Simulation summary

Q: What does LDA on r²SCAN+rVV10 geometries give for a wurtzite Al0.67Sc0.33N(0001) capacitor with short-circuited Pt(111) electrodes (8 cation planes thick, ordered alloy with zigzag chains of the rarer cation, fcc Pt strained to fit the film, abrupt single-domain model, with 2/3 N added for each outermost cation at its top interface, polarized away from the top interface) (remark: not checked against measurements; an electrode reconstructed; includes any change in the interface's reconstruction)?
A: The uncorrected E_form relative to the stoichiometric interface, with the nitrogen chemical potential set by N2 at 0 K is 0.73 eV per N added.